Calculated properties

DFT (r2SCAN) predicts that hexagonal PbTi4C3 (P63/mmc) has a bulk elastic modulus of 175 GPa.

r2SCAN+rVV10 predicts that YMoB4 (Pbam) has a bulk elastic modulus of 224 GPa.

DFT (r2SCAN) predicts that monoclinic Ta5Ti2 (C2/m) has a bulk elastic modulus of 168 GPa.

DFT (r2SCAN) predicts that tetragonal MoLa2O6 (I41/acd) has a bulk elastic modulus of 104 GPa.